Calculated properties

Task: estimate the revPBE+D3 result for Mg2GeSiN4 (Pc) (+1.5% uniaxial strain along [010]).
Answer: effective mass of electrons 0.29 mₑ

Q: What does PBEsol give for Sr₃ReH₇ (P6₃/mmc, #194) (-1.5% uniaxial deformation along [0001])?
A: The effective mass of electrons is 0.93 mₑ.

Task: estimate the PBEsol result for Si₂GeN₄ (P2₁/m, #11) (-2% uniaxial deformation along [010]) (remark: doubtful).
Answer: effective mass of electrons 0.54 mₑ

Q: What does PBEsol give for TiO₂-II (+1% uniaxial deformation along [010])?
A: The effective mass of electrons is 1.93 mₑ.
Experiment gives unstrained TiO2 (anatase, I41/amd) an electron mass of 1 m_e (approximate).

Q: What does GLLB-SC give for ordered Sn₀.₂₅Ge₀.₇₅S₀.₅Se₀.₅ (Pm, #6)?
A: The effective mass of electrons is 0.25 mₑ.

Q: What does PBE give for InAlO₃ (R32, #155) (-3.6% biaxial strain parallel to (101̄0), zero out-of-plane strain)?
A: The effective mass of electrons is 0.29 mₑ.

Task: estimate the rev-vdW-DF2 result for ordered W₀.₂₅Mo₀.₇₅S₂ (P6̄m2, #187).
Answer: effective mass of electrons 0.62 mₑ

Task: estimate the PBEsol result for GaC₂N (P222₁, #17).
Answer: effective mass of electrons 0.57 mₑ

Task: estimate the GLLB-SC result for ordered Cd₀.₇₅Mg₀.₂₅Se₀.₇₅Te₀.₂₅ (P3m1, #156) (+1% uniaxial deformation along [112̄0]).
Answer: effective mass of electrons 0.13 mₑ

Q: What does r²SCAN give for Zr₂Fe₂AsI (R3m, #160)?
A: The effective mass of electrons is 0.57 mₑ.

Q: What does MS2 give for Sc₂LaAlO₆ (R3, #146) (with the lattice vectors of Sc₂InAlO₆)?
A: The effective mass of electrons is 2.29 mₑ.

Task: estimate the r²SCAN result for ZnSiN₂ (R3m, #160).
Answer: effective mass of electrons 0.25 mₑ

Task: estimate the r2SCAN+rVV10 result for SCl (Aea2, #41).
Answer: effective mass of electrons 2.66 mₑ

Task: estimate the PBE+D3 result for demicheleite-(Br) (BiSBr) (Pnma, #62) (+3% biaxial strain parallel to (100), zero out-of-plane strain).
Answer: effective mass of electrons 0.40 mₑ

Q: What does PBEsol give for HfZrTiO6 (P3m1)?
A: The effective mass of electrons is 1.88 mₑ.

Q: What does PBEsol give for SiCO₄ (P2, #3) (-1.2% biaxial strain parallel to (010))?
A: The effective mass of electrons is 0.57 mₑ.

Task: estimate the LDA result for Li₂PbMgP₂O₈ (P3̄, #147) (-0.8% uniaxial deformation along [112̄0]) (remark: doubtful).
Answer: effective mass of electrons 0.72 mₑ

Q: What does PBEsol give for ZrC (P6₃mc, #186) (-1% biaxial strain parallel to (0001))?
A: The effective mass of electrons is 0.34 mₑ.

Q: What does vdW-DF-cx give for spinel ZnAl₂S₄?
A: The effective mass of electrons is 0.40 mₑ.

Q: What does PBEsol give for PbF₂ (P4₁2₁2, #92)?
A: The effective mass of electrons is 0.74 mₑ.

Task: estimate the PBE result for a 2D sheet of ordered MoS₀.₅Se₁.₅.
Answer: effective mass of electrons 0.54 mₑ

Task: estimate the PBEsol result for GaAlN2 (P3m1) (-2% biaxial strain in the (0001) plane).
Answer: effective mass of electrons 0.25 mₑ

Task: estimate the rSCAN result for ordered In₀.₅Ga₀.₅S₀.₅Te₀.₅ (Pmn2₁, #31).
Answer: effective mass of electrons 0.26 mₑ

Q: What does PBEsol give for NaLa₂FeO₆ (R3̄, #148) (+2% biaxial strain parallel to (112̄0)) (remark: doubtful)?
A: The effective mass of electrons is 1.35 mₑ.